Computed values

gas-phase dissociation BCl3(NCMe) → BCl2(NCMe) + Cl, NCMe: acetonitrile by ωB97M-V//ωB97X-D3(BJ) (remark: not checked against measurements) -> bond dissociation energy at 0 K 3.68 eV